r2SCAN+rVV10 predicts that Po$_5$Te$_4$I in C2/m, No. 12 has a current spin polarisation (positive for majority spin) of 0.00 %, an rms Fermi velocity of 11.17 10⁵ m/s, a smallest principal plasma frequency of 1.27 eV, a bulk resistivity times mean free path, ρ$_{0λ}$ of 27.6 10⁻¹⁶ Ω m², a minimum ρλ over the transport axes of 9.9 10⁻¹⁶ Ω m² and a product of bulk resistivity and mean free path along the least favourable axis of 277.4 10⁻¹⁶ Ω m². r2SCAN+rVV10 predicts that YTe in P6$_3$/mmc, No. 194 has a current spin polarisation (positive for majority spin) of 0.00 %, an rms Fermi velocity of 4.62 10⁵ m/s, a smallest principal plasma frequency of 3.15 eV, a bulk resistivity times mean free path, ρ$_{0λ}$ of 19.7 10⁻¹⁶ Ω m², a minimum ρλ over the transport axes of 13.8 10⁻¹⁶ Ω m² and a product of bulk resistivity and mean free path along the least favourable axis of 25.3 10⁻¹⁶ Ω m². DFT-r2SCAN gives L12 SnPd$_3$ in Pm-3m, No. 221 a current spin polarisation (positive for majority spin) of 0.00 %, a smallest principal plasma frequency of 2.21 eV, a maximum directional plasma frequency ω$_p$,max of 2.21 eV, a bulk resistivity times mean free path, ρ$_{0λ}$ of 45.9 10⁻¹⁶ Ω m², a minimum ρλ over the transport axes of 45.9 10⁻¹⁶ Ω m² and a product of bulk resistivity and mean free path along the least favourable axis of 45.9 10⁻¹⁶ Ω m². DFT-r2SCAN predicts that Cu$_2$ZrSc in Fm-3m, No. 225 has a current spin polarisation (positive for majority spin) of 0.00 %, a smallest principal plasma frequency of 4.36 eV, a maximum directional plasma frequency ω$_p$,max of 4.36 eV, a bulk resistivity times mean free path, ρ$_{0λ}$ of 9.9 10⁻¹⁶ Ω m², a minimum ρλ over the transport axes of 9.9 10⁻¹⁶ Ω m² and a product of bulk resistivity and mean free path along the least favourable axis of 9.9 10⁻¹⁶ Ω m². r2SCAN+rVV10 predicts that Ga$_2$Au$_2$Ba in I4/mmm, No. 139 has a current spin polarisation (positive for majority spin) of 0.00 %, an rms Fermi velocity of 6.74 10⁵ m/s, a smallest principal plasma frequency of 3.88 eV, a bulk resistivity times mean free path, ρ$_{0λ}$ of 12.1 10⁻¹⁶ Ω m², a minimum ρλ over the transport axes of 9.7 10⁻¹⁶ Ω m² and a product of bulk resistivity and mean free path along the least favourable axis of 24.6 10⁻¹⁶ Ω m². DFT-r2SCAN predicts that Na$_7$CN$_2$ in P4/mmm, No. 123 has a current spin polarisation (positive for majority spin) of 0.00 %, a smallest principal plasma frequency of 1.15 eV, a maximum directional plasma frequency ω$_p$,max of 4.65 eV, a bulk resistivity times mean free path, ρ$_{0λ}$ of 26.6 10⁻¹⁶ Ω m², a minimum ρλ over the transport axes of 18.4 10⁻¹⁶ Ω m² and a product of bulk resistivity and mean free path along the least favourable axis of 224.7 10⁻¹⁶ Ω m². DFT-r2SCAN predicts that Au5Si3 in Cmmm has a current spin polarisation (positive for majority spin) of 0.00 %, a smallest principal plasma frequency of 1.70 eV, a maximum directional plasma frequency ω$_p$,max of 4.67 eV, a bulk resistivity times mean free path, ρ$_{0λ}$ of 24.9 10⁻¹⁶ Ω m², a minimum ρλ over the transport axes of 17.2 10⁻¹⁶ Ω m² and a product of bulk resistivity and mean free path along the least favourable axis of 99.1 10⁻¹⁶ Ω m². DFT-r2SCAN predicts that Cu$_2$LiSb in I4/mmm, No. 139 has a current spin polarisation (positive for majority spin) of 0.00 %, a smallest principal plasma frequency of 3.33 eV, a maximum directional plasma frequency ω$_p$,max of 3.67 eV, a bulk resistivity times mean free path, ρ$_{0λ}$ of 34.1 10⁻¹⁶ Ω m², a minimum ρλ over the transport axes of 29.2 10⁻¹⁶ Ω m² and a product of bulk resistivity and mean free path along the least favourable axis of 37.2 10⁻¹⁶ Ω m². DFT-r2SCAN gives Sc$_2$GeN in P6$_3$/mmc, No. 194 a current spin polarisation (positive for majority spin) of 0.00 %, a smallest principal plasma frequency of 1.82 eV, a maximum directional plasma frequency ω$_p$,max of 4.78 eV, a bulk resistivity times mean free path, ρ$_{0λ}$ of 19.2 10⁻¹⁶ Ω m², a minimum ρλ over the transport axes of 13.9 10⁻¹⁶ Ω m² and a product of bulk resistivity and mean free path along the least favourable axis of 83.8 10⁻¹⁶ Ω m². DFT-r2SCAN gives RuRhAl4 in P4/mmm a current spin polarisation (positive for majority spin) of 0.00 %, a smallest principal plasma frequency of 2.40 eV, a maximum directional plasma frequency ω$_p$,max of 2.48 eV, a bulk resistivity times mean free path, ρ$_{0λ}$ of 27.9 10⁻¹⁶ Ω m², a minimum ρλ over the transport axes of 27.5 10⁻¹⁶ Ω m² and a product of bulk resistivity and mean free path along the least favourable axis of 28.9 10⁻¹⁶ Ω m². DFT-r2SCAN gives NbTiN$_2$ in P6$_3$/mmc, No. 194 a current spin polarisation (positive for majority spin) of 0.00 %, a smallest principal plasma frequency of 3.97 eV, a maximum directional plasma frequency ω$_p$,max of 3.97 eV, a bulk resistivity times mean free path, ρ$_{0λ}$ of 10.8 10⁻¹⁶ Ω m², a minimum ρλ over the transport axes of 10.3 10⁻¹⁶ Ω m² and a product of bulk resistivity and mean free path along the least favourable axis of 11.0 10⁻¹⁶ Ω m². DFT-r2SCAN gives Mg3Cd3In in R3 a current spin polarisation (positive for majority spin) of 0.00 %, a smallest principal plasma frequency of 7.08 eV, a maximum directional plasma frequency ω$_p$,max of 7.10 eV, a bulk resistivity times mean free path, ρ$_{0λ}$ of 11.3 10⁻¹⁶ Ω m², a minimum ρλ over the transport axes of 11.3 10⁻¹⁶ Ω m² and a product of bulk resistivity and mean free path along the least favourable axis of 11.3 10⁻¹⁶ Ω m². DFT-r2SCAN predicts that AlB2-type YSi$_2$ has a current spin polarisation (positive for majority spin) of 0.00 %, a smallest principal plasma frequency of 5.37 eV, a maximum directional plasma frequency ω$_p$,max of 7.85 eV, a bulk resistivity times mean free path, ρ$_{0λ}$ of 8.1 10⁻¹⁶ Ω m², a minimum ρλ over the transport axes of 6.9 10⁻¹⁶ Ω m² and a product of bulk resistivity and mean free path along the least favourable axis of 12.7 10⁻¹⁶ Ω m². DFT-r2SCAN predicts that MoCoP in Pnma has a current spin polarisation (positive for majority spin) of 28 %, a smallest principal plasma frequency of 1.54 eV, a maximum directional plasma frequency ω$_p$,max of 2.71 eV, a bulk resistivity times mean free path, ρ$_{0λ}$ of 26.2 10⁻¹⁶ Ω m², a minimum ρλ over the transport axes of 17.7 10⁻¹⁶ Ω m² and a product of bulk resistivity and mean free path along the least favourable axis of 50.7 10⁻¹⁶ Ω m². DFT-r2SCAN gives Sn$_5$Sb$_6$ in Cmmm, No. 65 a current spin polarisation (positive for majority spin) of 0.00 %, a smallest principal plasma frequency of 6.86 eV, a maximum directional plasma frequency ω$_p$,max of 9.17 eV, a bulk resistivity times mean free path, ρ$_{0λ}$ of 10.0 10⁻¹⁶ Ω m², a minimum ρλ over the transport axes of 7.8 10⁻¹⁶ Ω m² and a product of bulk resistivity and mean free path along the least favourable axis of 12.3 10⁻¹⁶ Ω m². DFT-r2SCAN predicts that TaO$_2$ in I4$_1$/amd, No. 141 has a current spin polarisation (positive for majority spin) of 0.00 %, a smallest principal plasma frequency of 2.31 eV, a maximum directional plasma frequency ω$_p$,max of 6.30 eV, a bulk resistivity times mean free path, ρ$_{0λ}$ of 13.6 10⁻¹⁶ Ω m², a minimum ρλ over the transport axes of 9.7 10⁻¹⁶ Ω m² and a product of bulk resistivity and mean free path along the least favourable axis of 65.4 10⁻¹⁶ Ω m².